Computed values

PBE+rVV10L predicts that orthorhombic ordered Hf0.5Zr0.5N [#51] has a DOS near E_F (about ±0.4 eV) of 0.252 states/eV per atom.
DFT-PBEsol gives orthorhombic Ir2PtCuAl8 [#21] (+2.4% [001] uniaxial strain, lateral dimensions fixed) a strain-induced change in total energy of 5.603 meV/atom and a uniaxial normal stress (compression negative) of 4.743 GPa.
DFT-PBEsol predicts that In4AsSb2P [Pm] (remark: doubtful: it includes the strain energy of another functional's geometry) has an E_f of -0.11 eV per atom.
DFT-PBEsol predicts that orthorhombic KScHf2O6 [#38] has a hole effective mass (harmonic mean over directions) of 1.716 m0.